{"compound": "B1 Pt2", "space_group": "P63/mmc, no. 194", "system": "+1.12% [0001]/[11-20] shear strain", "method": "PET-OMat-S (machine-learned potential)", "remark": "without LO-TO splitting", "top zone-centre optical mode [cm-1]": 475}
{"compound": "NbIrTiAl", "space_group": "F-43m", "method": "PET-OMat-S (machine-learned potential)", "remark": "not the ground state", "cell volume per atom [Å³ per atom]": 15.9}
{"compound": "MgTe", "space_group": "F-43m", "system": "-2% biaxial strain in the (111) plane", "method": "HSE06+BSE", "refractive index n at 589 nm with electron-hole interaction": 2.731}
{"compound": "CaZrO3", "space_group": "R3c", "method": "hybrid DFT (HSE06)", "computed band gap [eV]": 6.08}
{"compound": "C3 Ca3 Se1", "space_group": "P-6m2, no. 187", "system": "uniaxially strained by -2.25% along [0001]", "method": "B3LYP", "computed min. direct gap [eV]": 3.238, "energy difference ΔE with respect to the unstrained lattice [meV atom⁻¹]": 4.058, "uniaxial stress (tension positive) [GPa]": -2.965}
{"compound": "Al1 Au1 La1 Si2", "space_group": "I4mm, no. 107", "method": "BLYP", "ΔEf [eV per atom]": -0.44}
{"compound": "Hf1 Sc1 W4", "space_group": "F-43m, no. 216", "method": "DFT (r2SCAN)", "ρ_calc [g/cm³]": 14.56, "nearest-neighbor distance averaged over all atoms [Å]": 2.835, "cell parameter a [Å]": 7.592, "average Hf-site bond length (16 nearest neighbors) [Å]": 3.183}
{"compound": "T′-lanthanum cuprate", "space_group": "I4/mmm, no. 139", "system": "biaxially strained by +2% in the (001) plane", "method": "vdW-DF3-opt1", "density of states N(E) averaged over approximately EF ± 0.2 eV [states/eV per atom]": 0.195, "energy difference ΔE with respect to the unstrained lattice [meV atom⁻¹]": 10.66, "average in-plane stress (tensile positive) [GPa]": 6.165}
{"compound": "Cd1 Mg4 O6 Zn1", "space_group": "C2/m, no. 12", "method": "DSH", "computed band gap [eV]": 5.58}
{"compound": "Br2 Ca1 Cd1", "space_group": "R-3m, no. 166", "method": "hybrid DFT (HSE06)", "cell volume per atom [Å³ per atom]": 46.5}
{"compound": "epsilon-tetramanganese nitride", "system": "[001] axis strained by +1.5%, remaining dimensions unchanged", "method": "DFT (r2SCAN)", "remark": "without LO-TO splitting", "top zone-centre optical mode [cm-1]": 573}
{"compound": "In1 K1 O6 Si2", "space_group": "C2/c, no. 15", "method": "DFT-PBEsol", "cell volume per atom [Å³ per atom]": 12.4}
{"compound": "Al2 Ge1 S1", "space_group": "I-42d, no. 122", "system": "biaxially strained by -1% in the (110) plane", "method": "DFT-PBEsol", "energy difference ΔE with respect to the unstrained lattice [meV atom⁻¹]": 1.873, "average in-plane stress (tensile positive) [GPa]": -1.386}
{"compound": "SrSF", "space_group": "C2/m", "method": "DFT (LDA)", "ΔEf [eV per atom]": -2.88}
{"compound": "As1 Be1 Cs1", "space_group": "C2/m, no. 12", "method": "hybrid DFT (HSE06)", "computed min. direct gap [eV]": 2.370}
{"compound": "Be2HgZnTe4", "space_group": "P3m1", "method": "DFT-PBEsol", "hole conductivity effective mass (directional harmonic mean) [m0]": 0.244, "isotropic shear modulus μ (Hill approximation) [GPa]": 24.38, "Hill-averaged Young's modulus [GPa]": 63.06, "elastic modulus C11 [GPa]": 80.83, "elastic modulus C12 [GPa]": 32.77}
{"compound": "In2 S1 Se2", "space_group": "Cm, no. 8", "method": "TM", "ΔEf [eV per atom]": -0.54}
{"compound": "Al1 Ga1 Se1 Te3 Zn1", "space_group": "P1, no. 1", "method": "SevenNet-l3i5 (machine-learned potential)", "lowest optical-branch frequency at the BZ center (negative for an imaginary mode) [cm-1]": 63.98}
{"compound": "CaV2O6", "space_group": "C2/m", "method": "DD-PBE0+SOC", "computed min. direct gap [eV]": 5.605}
{"compound": "Ca1 Cs1 H4 K1", "space_group": "I4mm, no. 107", "method": "DFT (r2SCAN)", "static dielectric constant ε0": 12.0}
{"compound": "C4 Nb3 Zr3", "space_group": "C2, no. 5", "method": "hybrid DFT (HSE06)", "cell volume per atom [Å³ per atom]": 13.9}
{"compound": "Ag4 As2 Ca1", "space_group": "R-3m, no. 166", "method": "DFT (LDA)", "ΔEf [eV per atom]": -0.32}
{"compound": "Ni1 Sc2 Zn1", "space_group": "Fm-3m, no. 225", "method": "DFT-PBEsol", "Debye temperature ΘD from the average sound velocity [K]": 366.2}
{"compound": "Cd1 Sb4 Se1 Tl4", "space_group": "R3m, no. 160", "method": "DFT-PBEsol", "ΔEf [eV per atom]": 0.06}
{"compound": "Ag1 Ru2 W1", "space_group": "Ama2, no. 40", "method": "DFT (r2SCAN)", "e-ph coupling constant": 0.593, "conduction-electron mean free path at 300 K [nm]": 3.037}
{"compound": "Ga1 In1 N2", "space_group": "R3m, no. 160", "method": "DFT-PBEsol", "cell volume per atom [Å³ per atom]": 13.4}
{"compound": "Au1 Ga1 La1 Ni1", "space_group": "R3m, no. 160", "method": "r2SCAN+rVV10", "ΔEf [eV per atom]": -0.57}
{"compound": "K1 O4 Rb2 Tc1", "space_group": "I-4, no. 82", "method": "MACE-MPA-0 (machine-learned potential)", "ΔEf [eV per atom]": -1.66}
{"compound": "Bi2 Cd1 Si1", "space_group": "I-42d, no. 122", "system": "uniaxially strained by -1% along [100]", "method": "DFT-PBEsol", "lowest optical-branch frequency at the BZ center (negative for an imaginary mode) [cm-1]": 10.71}
{"compound": "Al2 Cu1 Pt3", "space_group": "P3m1, no. 156", "system": "biaxially strained by +3.6% in the (0001) plane", "method": "WC", "cell volume per atom [Å³ per atom]": 15.3}
{"compound": "SrCaPd2Si2", "space_group": "P4mm", "method": "PET-OMat-S (machine-learned potential)", "cell volume per atom [Å³ per atom]": 22.2}
{"compound": "B4 Ba2 Co1 Ir2 Rh1", "space_group": "C222, no. 21", "method": "HSEsol", "density of states N(E) averaged over approximately EF ± 0.4 eV [states/eV per atom]": 0.171, "isotropic shear modulus μ (Hill approximation) [GPa]": 66.61, "Hill-averaged Young's modulus [GPa]": 166.0, "max. Γ phonon freq. (computed cell) [cm-1]": 774.4, "E_mix (ref. BaIrRhB2 and BaIrCoB2, both I-4m2) [meV atom⁻¹]": 1.821, "Poisson's ratio (Hill)": 0.246}